First-principles data

- clean Mo(110) surface, C atom (bonded to 2 H, N and C; one of 2 alike) of intact adsorbed HNEt2, 0.89 nm⁻² coverage: RPBE ΔSCF on r2SCAN+rVV10 geometries (remark: its lab check passed, but had no case like this) C 1s binding energy (referenced to the Fermi level, calibrated to one measured line) 286.01 eV
- HfB₂ (P6/mmm), dissolved Zn, element-rich limits at μ_i = μ_i(pure element) or where a vacancy formation energy reaches zero, other compounds neglected: RPBE on r2SCAN geometries (remark: not checked against measurements; may not be converged with the cell's size; this route is in doubt) equilibrium interstitial diffusion activation energy Q in the Hf-rich limit, measured from its lowest-energy site 10.07 eV, equilibrium interstitial diffusion activation energy Q in the B-rich limit, measured from its lowest-energy site 10.32 eV